Simulation summary

## fluorine-on-oxygen substitutional defect in InGaZnO4 (amorphous, 270 K/ps cooling), at an O site originally bonded to Zn at 1.93 Å, In at 2.06 Å, In at 2.13 Å, Fermi level at the conduction band minimum, against ½F2 and ½O2
HISS results
remark: a learned potential made the glass; not checked against measurements; one site in one model
formation energy of the defect in the +1 charge state: -1.26 eV
formation energy of the defect in the -1 charge state: 0.51 eV

## dried amorphous SiO2, with strained, exposed Si and 1.4 free OH per nm², C atom (bonded to 2 H and 2 C; one of 2 alike) of intact adsorbed trimethyl(pyrrolidino)silane, coverage 0.69 per nm²
r²SCAN+rVV10 results
remark: one small patch, and a learned potential made the glass; the surface is metastable, as it has a lower form
length of the C–H bond: 1.09 Å
shortest C–C bond length: 1.51 Å
longest C–C bond length: 1.54 Å
height above the topmost non-hydrogen atom of the adsorbate-free surface: 0.6 Å